Calculated properties

Q: What does r2SCAN give for CuAu-ordered Ga2PAs [No. 115]?
A: The bulk modulus is 80 GPa.

Q: What does PBEsol give for Na3BS3 [C2/c]?
A: The theoretical band gap is 2.5 eV.

Q: What does PBEsol give for TiO2 (10-11) [No. 180] (d_slab = 3.9 Å)?
A: The electron affinity is 4.7 eV.
In experiments on TiO2 (phase not stated), the electron affinity is 4.2 eV (approximate, solar cell photoanode).

Task: estimate the GFN1-xTB (tight binding) result for a neutral single vacancy (VTi) in fcc Ti (relative to the pure elements, supercell of 27 atoms).
Answer: formation energy 0.7 eV
In experiments on Ti (P63/mmc), the vacancy formation energy is 1.27 eV.

Task: estimate the rigid-ion Morse (force field) result for TiGe2O6 [No. 5].
Answer: bulk modulus 5 GPa

Task: estimate the AM05 result for neutral interstitial Li (Li_{i}) in YScSi2O7 [No. 5] (33 atoms per supercell) (remark: doubtful: the moment doesn't fit the electron count, so bands are partly filled on this k-mesh).
Answer: net spin moment of the cell 0.792 μB and largest spin moment on one atom 0.384 μB

Task: estimate the LDA result for wurtzite MgO (11-20) (d_slab = 9.9 Å).
Answer: ionization energy 6.0 eV
Experimentally, MgO (Fm-3m) has an ionisation energy of 6.7 eV (MIES).

Task: estimate the PBE+D3(BJ) result for the (100) surface of LaAlTe3 [I-4m2] (6.6 Å film).
Answer: work function 3.9 eV

Task: estimate the PBEsol result for Mo3CrC2N2 (11-20) [No. 164] (d_slab = 7.1 Å) (remark: doubtful).
Answer: work function 4.2 eV

Q: What does r2SCAN give for VTaO5 (010) [No. 11] (d_slab = 9.3 Å)?
A: The ionization energy is 6.7 eV.

Q: What does r2SCAN give for TiTaGe2Si2 [C2]?
A: The density of states within about 0.4 eV of the Fermi level is 0.302 states/eV per atom.

Task: estimate the PBEsol result for the (100) surface of NaAlGe [P4/nmm] (10.4 Å film).
Answer: surface energy 0.6 J/m²